DD-r2SCAN gives substitutional Ca on the La site next to substitutional Mg on the Al site in rhombohedral lanthanum aluminate (in its lowest form at each charge) (remark: rough, as the host's stress is far from linear; the pair may not be bound; not checked against measurements) a relaxation volume at charge -2, Fermi level at the top of the valence band of 5.7 Å^3, a V_rel (q = -2, EF = CBM) of 8.4 Å^3, a change in formation energy per unit tensile biaxial strain in the (001) plane for charge state -2 with the Fermi level at the valence band maximum of -121 meV/% and a strain sensitivity of the charged-state formation energy at the VBM, q = -2, uniaxial tensile stress along [100], signed per unit tensile strain of -28 meV/%.
DFT-PBEsol gives Re_Nb at the 1/2⟨111⟩ screw dislocation in niobium (Nb) in Im3̄m (Burgers vector 1/2⟨111⟩, line along ⟨111⟩, one defect per 8.5 Å of line) a Re nearest-neighbour distance at the dislocation core of 2.70 angstrom, a Löwdin charge on Re at the dislocation core of 0.16 e, a separation between the most favourable binding site and the centre of the dislocation core of 8.9 angstrom and a Voronoi excess volume of its most favourable core site before segregation of -0.6 %.
optB88-vdW//rev-vdW-DF2 gives the reaction SiHCl3* → SiCl3* + H* on Si-terminated C54-TiSi2(111) precovered with 10.3 Cl per nm² (1.36 nm² cell) (remark: the same calculation in rev-vdW-DF2 missed its lab check on clean surfaces' barriers; the layer has a lower arrangement that the search missed; the barrier may be too high, as the path starts above the reactants' lowest state; the surface itself rearranges; counts from the reactant's rearranged layer; the top may be too high, as its layer is in a higher form than the reactant's; may include a further rebuilding of the surface; a lower path, on which other bonds change too, may exist) an energy of the activated complex relative to the reactant in the gas phase of 1.08 eV.
optB88-vdW on rev-vdW-DF2 geometries predicts that an ordered monolayer of the silanetriol C12H28O3Si (O-H* + R-Si(OH)3 → O-Si(OH)2R* + H2O, R = dodecyl) on Si(111), with one OH on each top Si atom (3.91 molecules per nm², 2 per cell) (remark: not checked against measurements; the silanes aren't cross-linked) has a monolayer formation energy per molecule from the uncoated substrate and the vapor (negative values favorable) of -2.26 eV.